With binary-encounter-Bethe (BEB) theory on G0W0 levels//ωB97X-D3(BJ), we obtain for gaseous SePhCl (name: chloro(phenyl)selenium) (remark: not checked against measurements) an energy of the electron-impact ionisation cross-section maximum of 68 eV. Calculations on gaseous SbH2Ph (name: dihydrido(phenyl)antimony) with binary-encounter-Bethe (BEB) theory on G0W0 levels//ωB97X-D3(BJ) (remark: not checked against measurements) yield an energy of the electron-impact ionisation cross-section maximum of 66 eV. Calculations on gaseous SiBr(OMe)3 (name: bromotrimethoxysilane) with binary-encounter-Bethe (BEB) theory on G0W0 levels//ωB97X-D3(BJ) (remark: not checked against measurements) yield an energy of the electron-impact ionisation cross-section maximum of 78 eV. With binary-encounter-Bethe (BEB) theory on G0W0 levels//ωB97X-D3(BJ), we obtain for gaseous SbCl2(NHtBu) (name: (tert-butylamido)dichloroantimony) (remark: not checked against measurements) an energy of the electron-impact ionisation cross-section maximum of 69 eV. With binary-encounter-Bethe (BEB) theory on G0W0 levels//ωB97X-D3(BJ), we obtain for gaseous ZnEtCl (name: chloro(ethyl)zinc) (remark: not checked against measurements) an energy of the electron-impact ionisation cross-section maximum of 76 eV. Calculations on gaseous In(O2CH) (name: (formato)indium) with binary-encounter-Bethe (BEB) theory on G0W0 levels//ωB97X-D3(BJ) (remark: not checked against measurements) yield an energy of the electron-impact ionisation cross-section maximum of 88 eV. With binary-encounter-Bethe (BEB) theory on G0W0 levels//ωB97X-D3(BJ), we obtain for gaseous SeH(SMe) (name: hydrido(methanethiolato)selenium) (remark: not checked against measurements) an energy of the electron-impact ionisation cross-section maximum of 61 eV. With binary-encounter-Bethe (BEB) theory on G0W0 levels//ωB97X-D3(BJ), we obtain for gaseous InF2(NH2) (name: amidodifluoroindium) (remark: not checked against measurements) an energy of the electron-impact ionisation cross-section maximum of 102 eV. Calculations on gaseous AlH2(NEtMe2) (name: (ethyldimethylamine)dihydridoaluminium) with binary-encounter-Bethe (BEB) theory on G0W0 levels//ωB97X-D3(BJ) (remark: not checked against measurements) yield an energy of the electron-impact ionisation cross-section maximum of 66 eV. Calculations on gaseous Sb(OEt) (name: ethoxoantimony) with binary-encounter-Bethe (BEB) theory on G0W0 levels//ωB97X-D3(BJ) (remark: not checked against measurements) yield an energy of the electron-impact ionisation cross-section maximum of 68 eV. With binary-encounter-Bethe (BEB) theory on G0W0 levels//ωB97X-D3(BJ), we obtain for gaseous Si(CH2Ph)(OMe)3 (name: (benzyl)trimethoxysilane) (remark: not checked against measurements) an energy of the electron-impact ionisation cross-section maximum of 76 eV. Calculations on gaseous Ge(hmds)(OH) (name: (bis(trimethylsilyl)amido)(hydroxo)germanium) with binary-encounter-Bethe (BEB) theory on G0W0 levels//ωB97X-D3(BJ) (remark: not checked against measurements) yield an energy of the electron-impact ionisation cross-section maximum of 69 eV. With binary-encounter-Bethe (BEB) theory on G0W0 levels//ωB97X-D3(BJ), we obtain for gaseous SiMeI (name: iodo(methyl)silicon) (remark: not checked against measurements) an energy of the electron-impact ionisation cross-section maximum of 56 eV. With binary-encounter-Bethe (BEB) theory on G0W0 levels//ωB97X-D3(BJ), we obtain for gaseous SbOF3 (name: trifluorooxoantimony) (remark: not checked against measurements) an energy of the electron-impact ionisation cross-section maximum of 104 eV. With binary-encounter-Bethe (BEB) theory on G0W0 levels//ωB97X-D3(BJ), we obtain for gaseous Ge(NHMe)4 (name: tetrakis(methylamino)germane) (remark: not checked against measurements) an energy of the electron-impact ionisation cross-section maximum of 73 eV. With binary-encounter-Bethe (BEB) theory on G0W0 levels//ωB97X-D3(BJ), we obtain for gaseous SiF(OEt) (name: ethoxofluorosilicon) (remark: not checked against measurements) an energy of the electron-impact ionisation cross-section maximum of 82 eV.